First-principles data

formula	space group	case	functional	remark	result	measured
LaNi₂Si₂	I4/mmm	-	rVV10	-	electronic DOS in a window of about ±0.2 eV centered on the Fermi energy 0.768 states/eV per atom	-
LiIn₂	P-3m1	-	PET-OMAD-S (machine-learned potential)	-	lowest zone-center optical phonon frequency (negative if imaginary) 45.12 cm⁻¹	-
cubic BaTiO3	Pm-3m	at 4 GPa	PBEsol	-	incompressibility 198 GPa	BaTiO3 (cubic perovskite, Pm-3m) at ambient pressure: bulk modulus = 200 GPa
VNbO₄	P-42₁m	on the lattice of TaNbO4	PBE	-	magnetic moment 0.33 μ_B/atom	-
Sr₂ZrSnO₆	I4/m	-	AM05	doubtful: it includes the strain energy of another functional's geometry	E − E(P4/mbm) -9.88 meV/atom	-
AuCuSn₂	P-3m1	-	PW91	-	atomic volume 21.6 Å³ per atom	-
Nb₂S₃Se	P3m1	-	PBE	-	computed band gap Eg 0.00 eV	-
B₂Al₃P₂As₃	Imm2	-	PBEsol	-	lowest zone-center optical phonon frequency (negative if imaginary) 64.60 cm⁻¹	-
Na₃CuI₄	P-43m	-	PBE	-	electron band mass 0.31 m_e	-
In₃P₂As	Cc	-	PET-OMat-S+D3(BJ) (machine-learned potential)	-	Hill-averaged shear modulus GH 28.66 GPa; E_VRH 74.27 GPa	-
HfSiO4	P-6m2	-3% biaxial strain in the (0001) plane	PBEsol	-	electron band mass 0.68 m_e	-
ZrPtGe	P-43m	-	vdW-DF	-	electronic DOS in a window of about ±0.4 eV centered on the Fermi energy 0.686 states/eV per atom	-
Cd₂HfTiO₆	R3	+2% biaxial strain in the (0001) plane	PBEsol	-	unit-cell parameter a 5.546 Å; unit-cell edge length c 13.63 Å; density ρ 7.506 g/cc; average nearest-neighbor distance 2.038 Å; d_min(Cd–first shell) 2.230 Å; maximum first-shell Cd–neighbour separation r_max 2.503 Å	-
PbHfO3	Amm2	+2.4% biaxial strain in the (100) plane	MACE-MPA-0 (machine-learned potential)	-	elastic strain energy 12.56 meV/atom; average in-plane stress (σxx + σyy)/2 (tensile > 0) 5.221 GPa	-
wurtzite SiC	-	-	HSE06	-	computed band gap Eg 3.19 eV	band gap = 3.2 eV (2H)
HfPtS₄	P2/m	-3.6% biaxial strain in the (100) plane	PBE+D3(BJ)	-	elastic strain energy 25.80 meV/atom; average in-plane stress (σxx + σyy)/2 (tensile > 0) -5.943 GPa	-
LuScAl₂O₆	Imm2	-	PBEsol	-	harmonic mean of the directional hole effective masses 1.212 m_e	-
fluorite-type Al₂Cu	-	-2% biaxial strain in the (001) plane	PBEsol	-	lowest zone-center optical phonon frequency (negative if imaginary) 270.9 cm⁻¹	-
Cu₂Cd₃P₁₀	R3m	-0.5% uniaxial strain along [1-100]	PBE	-	elastic strain energy 0.183 meV/atom; uniaxial tensile stress (negative in compression) -0.591 GPa	-
ReMoO₆	P4mm	-	r2SCAN	-	atomic volume 13.6 Å³ per atom	-
LiAlW2O8	P2	-2.25% biaxial strain in the (100) plane, other dimensions held	HSE06@PBE	-	computed minimum direct energy gap 5.026 eV	-
GeCoSi	F-43m	-	PBEsol	-	electronic DOS in a window of about ±0.2 eV centered on the Fermi energy 0.422 states/eV per atom; mean Fermi velocity ⟨vF⟩ 6.583 10⁵ m/s; Hill-averaged shear modulus GH 52.24 GPa; E_VRH 141.0 GPa; elastic tensor component C11 211.7 GPa; elastic tensor component C12 128.3 GPa	-
BaPbTi₂O₆	Pmm2	+3% biaxial strain in the (001) plane	PBEsol	-	atomic volume 12.9 Å³ per atom	-
CuZr	Cm	-	MACE-MPA-0 (machine-learned potential)	-	atomic volume 17.8 Å³ per atom	-
tetragonal Ruddlesden-Popper Sr3Hf2O7	I4/mmm	-	SCAN	-	electron band mass 0.50 m_e	-
Pb₇Sn	P3m1	-	revPBE	doubtful: it includes the strain energy of another functional's geometry	heat of formation 0.22 eV atom⁻¹	-
Ta4ZrN5	P-6m2	-	r2SCAN	-	electronic DOS in a window of about ±0.2 eV centered on the Fermi energy 0.209 states/eV per atom	-
GeO2	P63/mmc	-	MACE-MPA-0 (machine-learned potential)	-	heat of formation -1.69 eV atom⁻¹	GeO2 (phase not stated): formation enthalpy = -580 kJ/mol, or -2.004 eV/atom (298 K)
Li₂AuSn	F-43m	+2.4% biaxial strain in the (111) plane, other dimensions held	r2SCAN	-	average nearest-neighbor distance 2.791 Å; d_min(Au–first shell) 2.778 Å; maximum first-shell Au–neighbour separation r_max 2.872 Å	-
Ag₂NiSn	Pm	-	MACE-MPA-0 (machine-learned potential)	-	heat of formation 0.04 eV atom⁻¹	-
Mn₃Ag₂Al₅	P4/mmm	-	PBEsol	-	electronic DOS in a window of about ±0.2 eV centered on the Fermi energy 0.447 states/eV per atom; spin polarisation of the electronic states near the Fermi level -27.06 %; largest atomic spin magnetic moment 2.129 μB	-
KBaZrNbO₆	F-43m	-0.8% biaxial strain in the (001) plane	HSE06@PBE	-	computed band gap Eg 4.23 eV	-